Computed values

* CrIn2SbO8 (space group Cmmm), chlorine at the oxygen position (Cl(O)) (next to 1 Cr), 1 in 16: r²SCAN+rVV10 net spin magnetic moment per cell 3 Bohr magnetons, maximum spin magnetic moment on a single atom 1.674 Bohr magnetons
* dimagnesium titanate (space group P4_122), gold at the magnesium position (Au(Mg)) (4-fold site), 1 in 8: vdW-DF-cx (remark: doubtful: the moment doesn't fit the electron count, so bands are partly filled on this k-mesh) net spin magnetic moment per cell 0.874 Bohr magnetons, maximum spin magnetic moment on a single atom 0.379 Bohr magnetons
* cristobalite-like germanium(IV) selenide (space group I-42d), tantalum at the germanium position (Ta(Ge)), 1 in 10: DFT-LDA (remark: doubtful: the moment doesn't fit the electron count, so bands are partly filled on this k-mesh) net spin magnetic moment per cell 0.681 Bohr magnetons, maximum spin magnetic moment on a single atom 0.245 Bohr magnetons
* niobium trisulphide-I (space group P-1), chromium at the niobium position (Cr(Nb)) (site 1 of 2), 1 in 8: r2SCAN meta-GGA net spin magnetic moment per cell 3 Bohr magnetons, maximum spin magnetic moment on a single atom 2.776 Bohr magnetons
* CdZn3Se2Te2 (space group Amm2), neutral Cd vacancy, 32-atom cell: DFT-LDA net spin magnetic moment per cell 0.002 Bohr magnetons, maximum spin magnetic moment on a single atom 0.000 Bohr magnetons
* SrFe2OSe2 (space group Pmmn), phosphorus at the selenium position (P(Se)), 1 in 8: r2SCAN meta-GGA (remark: not the ground state) net spin magnetic moment per cell 33 Bohr magnetons, maximum spin magnetic moment on a single atom 3.410 Bohr magnetons
* CuC4N2H4Cl2, neutral vacancy on the chlorine sublattice (V(Cl)) in a sheet, 26-atom cell: r²SCAN+rVV10 net spin magnetic moment per cell 1 Bohr magnetons, maximum spin magnetic moment on a single atom 0.356 Bohr magnetons
* LiTi3O6 (space group R3), neutral vacancy on the titanium sublattice (V(Ti)) (site 3 of 3), 40-atom cell: DFT-LDA net spin magnetic moment per cell 0.001 Bohr magnetons, maximum spin magnetic moment on a single atom 0.000 Bohr magnetons
* 2H-molybdenum(IV) telluride (space group P6_3/mmc), scandium at the molybdenum position (Sc(Mo)), 1 in 8: TPSSh net spin magnetic moment per cell 1 Bohr magnetons, maximum spin magnetic moment on a single atom 0.176 Bohr magnetons
* β-iron disilicide, rhodium at the iron position (Rh(Fe)) (site 2 of 2), 1 in 8: PBEsol+SOC net spin magnetic moment per cell 0.936 Bohr magnetons, maximum spin magnetic moment on a single atom 0.281 Bohr magnetons, max. abs. orbital moment on a single atom 0.002 Bohr magnetons
* Cs4CdNi3F12 (space group R-3m), iron at the nickel position (Fe(Ni)) (site 1 of 2), 1 in 6: r2SCAN meta-GGA net spin magnetic moment per cell 14 Bohr magnetons, maximum spin magnetic moment on a single atom 3.622 Bohr magnetons
* germanium(IV) sulfide (space group I-42d), bismuth at the sulfur position (Bi(S)), 1 in 20: r2SCAN meta-GGA net spin magnetic moment per cell 1 Bohr magnetons, maximum spin magnetic moment on a single atom 0.365 Bohr magnetons
* chalcopyrite-type zinc tin antimonide, lead at the zinc position (Pb(Zn)), 1 in 10: HSE06 hybrid DFT (remark: doubtful) net spin magnetic moment per cell 0.000 Bohr magnetons
* rutile stannic oxide (space group P4_2/mnm), sodium at the tin position (Na(Sn)), 25% Na: r2SCAN meta-GGA net spin magnetic moment per cell 3 Bohr magnetons, maximum spin magnetic moment on a single atom 0.790 Bohr magnetons
* SiSSe (space group P-1), arsenic at the sulfur position (As(S)), 1 in 12: mTASK net spin magnetic moment per cell 0.997 Bohr magnetons, maximum spin magnetic moment on a single atom 0.422 Bohr magnetons
* InAl3P4 (space group Cm), neutral vacancy on the indium sublattice (V(In)), 48-atom cell: PBEsol+SOC (remark: doubtful: the moment doesn't fit the electron count, so bands are partly filled on this k-mesh) net spin magnetic moment per cell 1.748 Bohr magnetons, maximum spin magnetic moment on a single atom 0.257 Bohr magnetons, max. abs. orbital moment on a single atom 0.001 Bohr magnetons
* chalcopyrite copper gallium disulfide, platinum at the gallium position (Pt(Ga)), 1 in 8: r²SCAN+rVV10 (remark: doubtful: the moment doesn't fit the electron count, so bands are partly filled on this k-mesh) net spin magnetic moment per cell 1.593 Bohr magnetons, maximum spin magnetic moment on a single atom 0.485 Bohr magnetons
* SrAgVO4 (space group P2_1/m), neutral vacancy on the silver sublattice (v(Ag)), 28-atom cell: DFT (PBEsol) net spin magnetic moment per cell 0.999 Bohr magnetons, maximum spin magnetic moment on a single atom 0.172 Bohr magnetons
* Ba5V5O14 (space group P-3m1), Br substituting for O (2-fold site), 1 in 14: HSE06 hybrid DFT (remark: doubtful) net spin magnetic moment per cell 4 Bohr magnetons, maximum spin magnetic moment on a single atom 2.255 Bohr magnetons
* Zr3SiO8 (space group I-42m), nitrogen at the oxygen position (N(O)) (4-fold site), 1 in 32: r²SCAN+rVV10 net spin magnetic moment per cell 1 Bohr magnetons, maximum spin magnetic moment on a single atom 0.562 Bohr magnetons
* Cu2HgSiS2Se2 (space group C2), vanadium at the silicon position, 1 in 4: r2SCAN meta-GGA net spin magnetic moment per cell 1 Bohr magnetons, maximum spin magnetic moment on a single atom 1.251 Bohr magnetons
* Sr2YSbO6 (space group P2_1/c), chlorine at the oxygen position (Cl(O)) (site 3 of 3), 1 in 24: DFT (PBEsol) (remark: doubtful) net spin magnetic moment per cell 0.109 Bohr magnetons, maximum spin magnetic moment on a single atom 0.017 Bohr magnetons
* rutile germanium oxide (space group P4_2/mnm), boron at the germanium position (B(Ge)), 25% B: r²SCAN+D3(BJ) net spin magnetic moment per cell 1 Bohr magnetons, maximum spin magnetic moment on a single atom 0.327 Bohr magnetons
* Ba3Ca3As2P4 (space group P-62m), gallium at the arsenic position (Ga(As)), 1 in 6: DFT (PBEsol) net spin magnetic moment per cell 2 Bohr magnetons, maximum spin magnetic moment on a single atom 0.343 Bohr magnetons